According to PBEsol+DMFT, iron gallium silicide (Fe5Ga2Si) (I4/mmm, No. 139) (ε_biax = -1.5% in the (001) plane) has a largest lasting moment of a d shell in the paramagnet of 2.079 μB and a largest instantaneous moment of a d shell of 2.435 μB. At the PBEsol+DMFT level, intermetallic Zr3Nb3Ir2 (Pmm2, No. 25) shows a largest lasting moment of a d shell in the paramagnet of 0.106 μB, a largest instantaneous moment of a d shell of 1.742 μB and a mass enhancement of the quasiparticles of 1.049. At the PBEsol+DMFT level, intermetallic FeNi3 (I4/mmm, No. 139) shows a largest lasting moment of a d shell in the paramagnet of 2.402 μB and a largest instantaneous moment of a d shell of 2.671 μB. At the PBEsol+DMFT level, intermetallic MnPd10 (C2/m, No. 12) (remark: doubtful: differences from other cells or methods may come from unequal k-meshes, smearings or other settings) shows a largest lasting moment of a d shell in the paramagnet of 4.113 μB and a largest instantaneous moment of a d shell of 4.189 μB.